Computed values

compound  symmetry  case  method  remark  result
Cu$_3$Si  Pmmn, no. 59  silver dopant on a copper site (site 1 of 2), 1 out of 24  vdW-DF2  -  average DOS within approximately ±0.4 eV of the Fermi level 0.260 states/eV per atom
ordered Cd$_{0.4}$Hg$_{0.2}$Zn$_{0.4}$Se  R3m, no. 160  (11-20)-oriented surface, 6.3 Å thick film  DFT-r2SCAN  -  conduction band minimum below the vacuum level 4.10 eV
Pd$_2$PtLa$_2$  Immm, no. 71  (001)-oriented surface, 12.1 Å thick film  rev-vdW-DF2  -  average DOS within approximately ±0.2 eV of the Fermi level 0.684 states/eV per atom
ordered Mg$_{0.25}$Zn$_{0.75}$MoO$_4$  C2, no. 5  -  DFT-r2SCAN  -  V/N 10.9 Å³ per atom
MoNb$_3$CN$_2$  Immm, no. 71  (100)-oriented surface, 10.9 Å thick film  DFT-r2SCAN  -  mean distance to the closest neighbouring atom 2.113 Å; extent of the slab's atomic coordinates along the surface normal 9.146 Å; minimum nearest-neighbour distance 2.006 Å
Pt$_2$La$_3$Ca  Pmc2$_1$, no. 26  -  PET-OMat-S (machine-learned potential)  without LO-TO splitting  highest Γ-point phonon frequency 175 cm^-1
InGaBP3  Cm  (010) surface, 9.1 Å film  r2SCAN+SOC  doubtful: it includes the strain energy of another functional's geometry  E$_{surf}$ 0.67 J/m2
CrW$_2$V$_5$  I4/mmm, no. 139  (100)-oriented surface, 8.5 Å thick film  HISS  -  vacuum work function 4.99 eV
V$_2$MnCa$_2$O$_8$  C2/m, no. 12  -  rMS-RPBEl  -  largest local spin magnetic moment μ$_{spin}$ 2.769 μ_B
In$_2$AlGa$_6$Ag$_3$La$_3$  F222, no. 22  -  MACE-MPA-0 (machine-learned potential)  -  G$_{Hill}$ 37.53 GPa; VRH Young's modulus 95.61 GPa; maximum zone-centre phonon frequency ω$_{max}$ of the modelled cell 257.1 cm^-1; mixing energy relative to LaAgGa$_2$Al and LaAgGa$_2$In in the I-4m2 structure 1.777 meV per atom; Hill-averaged Poisson ratio 0.274; isotropic aggregate V$_P$ 4.102 km/s
V$_3$TiN$_4$  Pm-3m, no. 221  -  SevenNet-l3i5 (machine-learned potential)  -  Debye temperature Θ$_D$ from the average sound velocity 498.2 K
Nb$_2$TiGe$_2$  P4/mbm, no. 127  -  PBEsol+DMFT  -  computed bandgap 0.00 eV